First-principles data

According to GGA-PBEsol, Sc6InN7 (space group R-3m) (+1% biaxial strain in the (0001) plane) has a perpendicular strain ε⊥ along the (0001) normal of -0.483 %. At the PET-OMat-S (machine-learned potential) level, MgHgAsBr (space group R3m) (remark: without LO-TO splitting) shows a highest optical phonon frequency at Γ of 288 cm-1. According to GGA-PBEsol, CsCl-type ruthenium monosilicide (space group Pm-3m) (under an applied pressure of 12 GPa) has a near-Fermi-level density of states (DOS, window half-width ≈ 0.2 eV) of 0.106 states/eV per atom. At the LDA level, rock-salt yttrium antimonide (space group Fm-3m) shows a near-Fermi-level density of states (DOS, window half-width ≈ 0.2 eV) of 0.148 states/eV per atom.